First-principles data

Formula & Symmetry & Functional & Shortest distance between two atoms [Å] \\
\hline
W$_{2}$MoGeSi$_{5}$ & Cm & PBE & 2.589 \\
TaWC$_{2}$ & C2/m & PBEsol & 2.144 \\
GeSi$_{3}$C$_{4}$ & Cm & PBE & 1.519 \\
FeCo$_{3}$ & P2/m & PBEsol & 2.436 \\